Simulation summary

compound	space group	system	method	remark	result
AgBSe2	P-1	sheet, 2 layers	v2-sregTM	-	calculated min. direct gap 1.544 eV
B19 TiPd	#51	Nb$_{Ti}$, 1 in every 16 substituted	SG4	doubtful: it includes the strain energy of another functional's geometry	ΔE$_{sub}$ 0.59 eV
In$_{4}$Al$_{4}$S$_{7}$I	#1	closely spaced dopants	DFT (LDA)	-	density of states within about 0.4 eV of the Fermi energy 0.062 states/eV per atom
rubidium magnesium antimonide RbMgSb	#129	(100)-oriented surface, t$_{film}$ = 21.8 Å	r²SCAN+D3(BJ)	doubtful: it includes the strain energy of another functional's geometry	surface energy 0.54 J m⁻²